DFT results

cubic PbO in P213
functional: r2SCAN+rVV10
energy of formation: -1.22 eV per atom
experimental value: PbO (phase not stated): formation enthalpy -217.86 kJ/mol (298 K)

triclinic ZrCsIBr6 in P-1
functional: r2SCAN+rVV10
energy of formation: -1.36 eV per atom

Lu7Y2Pd5Cu2 in P4mm
functional: r2SCAN
energy of formation: -0.63 eV per atom

hexagonal AlNbB4 in P6/mmm
functional: r2SCAN
energy of formation: -0.41 eV per atom